Calculated properties

α-quartz SiO₂(10-10) with a vicinal OH density of 7.6 per nm², band of the bend of OH bonded to Si (mixed with the Si-O stretch of OH bonded to Si; the higher in wavenumber of 2 such; one mode per cell) at the reacting site after the step O-H* + HfCl4 → O-HfCl3* + HCl, A_cell = 1.3 nm² | DFT-PBEsol (remark: not checked against measurements; the product may have lower forms; rough, from few k-points) | IR intensity per cell summed over both in-plane directions: 29 km/mol
bare Ru(0001), band of the scissor of CH2 bonded to C and three Ru (one mode per cell) at the reacting site before the step Et* + H* → C2H6 (earlier: C2H6 dissociates at a bond to H), 1.0 nm² cell | DFT-PBEsol (remark: not checked against measurements) | per-cell infrared absorption intensity for light polarized normal to the surface: 0.1 km/mol
hydroxylated monoclinic HfO2(-111), with 2.3 terminal OH and 2.3 bridging OH per nm², band of the Hf-O stretch of OH bonded to Hf (mixed with the torsion of OH bonded to Hf; 3 modes per cell) at the reacting site before the step O-H* + HfI4 → O-HfI3* + HI, 1.3 nm² cell | DFT-PBEsol (remark: not checked against measurements; less sure, as it couples to atoms that were held) | per-cell infrared absorption intensity for light polarized normal to the surface: 69 km/mol
NH₂/NH-terminated β-Si₃N₄(0001) (6.0 NH₂ nm⁻², 6.0 NH nm⁻²), band of the free N-H stretch of hydrogen-bonded NH2 bonded to Hf and Si (the higher in wavenumber of 2 such; one mode per cell) at the reacting site after the step N-HfCl(NH2)2* + NH3 → N-Hf(NH2)3* + HCl (earlier: HfCl4 binds at N-H and loses Cl as HCl, then NH3 replaces the grafted group's Cl with NH2, releasing HCl (twice)), A_cell = 1.5 nm² | DFT-PBEsol (remark: not checked against measurements; the product may have lower forms; rough, from few k-points) | IR intensity per cell summed over both in-plane directions: 25 km/mol
amorphous InGaZnO₄ with a surface OH density of 6.9 nm⁻², band of the skeletal bend at Al bonded to four O (mixed with the Ga-O stretch of O bonded to Al, Ga and Zn; the higher in wavenumber of 2 such; one mode per cell) at the reacting site after the step O-AlMe(OiPr)* + H2O → O-Al(OH)(OiPr)* + CH4 (earlier: AlMe2(OiPr) monomer binds at O-H and loses Me as CH4), A_cell = 1.2 nm² | r2SCAN+rVV10 (remark: not checked against measurements; one small patch, and a learned potential made the glass; the product may have lower forms; less sure, as it couples to atoms that were held) | per-cell infrared absorption intensity for light polarized normal to the surface: 36 km/mol
Si(100)-(2×1), with one NH2 and one H on each dimer, and every NH2 on the same side of the row, band of the bend of SiH bonded to three Si (mixed with the wag of NH2 bonded to Si; 2 modes per cell) at the reacting site after the step N-H* + SiMe3(NMe2) → N-SiMe3* + HNMe2, 1.2 nm² cell | DFT-PBEsol (remark: not checked against measurements; the product may have lower forms) | per-cell infrared absorption intensity for light polarized normal to the surface: 1.6 km/mol
hydroxylated α-Al₂O₃(0001) (15.3 bridging OH/nm²), band of the bend of OH bonded to two Al (the 2nd highest in wavenumber of 4 such; one mode per cell) at the reacting site after the step O-SiMe3* + AlMe3 → O-AlMe2* + SiMe4 (earlier: SiMe3(NMe2) binds at O-H and loses NMe2 as HNMe2), A_cell = 1.4 nm² | r2SCAN+rVV10 (remark: not checked against measurements; the product may have lower forms) | per-cell infrared absorption intensity for light polarized normal to the surface: 33 km/mol
Al(111) (clean), band of the antisymmetric Si-C stretch of CH3 bonded to Si (mixed with the rock of CH3 bonded to Si; 2 modes per cell) at the reacting site before the step SiMe3* → SiMe2* + Me* (earlier: SiMe3(NMe2) dissociates at its bond to NMe2), A_cell = 1.1 nm² | DFT-PBEsol (remark: not checked against measurements) | per-cell infrared absorption intensity for light polarized normal to the surface: 0.9 km/mol
bare Ge(001) slab with the (2×1) reconstruction, band of the bend of GeH bonded to three Ge (2 modes per cell) at the reacting site after the step PH3(g) → PH2* + H* (at the two atoms of one dimer (bare Ge and bare Ge)), A_cell = 2.6 nm² | DFT-PBEsol (remark: not checked against measurements; the product may have lower forms) | per-cell infrared absorption intensity for light polarized normal to the surface: 0.5 km/mol
bare (10-10) facet of GaN, band of the Ga-N stretch of N bonded to two C and Ga (mixed with the antisymmetric Ga-N stretch of N bonded to three Ga and Si; one mode per cell) at the reacting site after the step SiMe3(NMe2) → SiMe3* + NMe2*, A_cell = 1.0 nm² | DFT-PBEsol (remark: not checked against measurements; the product may have lower forms) | per-cell infrared absorption intensity for light polarized normal to the surface: 1.7 km/mol
bare Ir(111), band of the symmetric Ir-C stretch of CH bonded to two C and Ir (one mode per cell) at the reacting site after the step RuCp2 → Ru(C5H5)* + C5H5*, 1.0 nm² cell | rev-vdW-DF2 (remark: not checked against measurements; the product may have lower forms) | per-cell infrared absorption intensity for light polarized normal to the surface: 0.5 km/mol